Computed values

PBEsol (partly with r²SCAN force constants) + T-matrix and Boltzmann transport predicts that Be substituting for C (Be$_\text{C}$) in 4H-SiC (4H polytype, quasi-cubic (k) C site, charge -2, no free-carrier scattering, 1e20 defects/cm³) (remark: the same calculation in r2SCAN missed its lab check on dopants that give free carriers; the defect's scattering is probably a little low; the change in the bonds probably reaches beyond the atoms calculated) has a mean phonon-defect scattering rate from the force-constant change alone (2 THz) of 0.21 ns⁻¹, a mean phonon-defect scattering rate from the force-constant change alone (3 THz) of 1.1 ns⁻¹, a mean phonon-defect scattering rate from the force-constant change alone (4 THz) of 4.0 ns⁻¹, a mean phonon-defect scattering rate from the force-constant change alone (6 THz) of 45 ns⁻¹, a mean phonon-defect scattering rate from the force-constant change alone (8 THz) of 140 ns⁻¹ and a mean phonon-defect scattering rate from the force-constant change alone (12 THz) of 110 ns⁻¹.
r²SCAN + T-matrix and Boltzmann transport predicts that an interstitial N atom (N$_\text{i}$) in diamond (C) (charge -1, no free-carrier scattering, 1e20 defects/cm³) (remark: this method missed its lab check on dopants that give free carriers) has a mean phonon-defect scattering rate from the force-constant change alone (4 THz) of 0.094 ns⁻¹, a mean phonon-defect scattering rate from the force-constant change alone (6 THz) of 0.54 ns⁻¹, a mean phonon-defect scattering rate from the force-constant change alone (8 THz) of 2.2 ns⁻¹, a mean phonon-defect scattering rate from the force-constant change alone (12 THz) of 19 ns⁻¹, a mean phonon-defect scattering rate from the force-constant change alone (16 THz) of 73 ns⁻¹ and a mean phonon-defect scattering rate from the force-constant change alone (24 THz) of 84 ns⁻¹.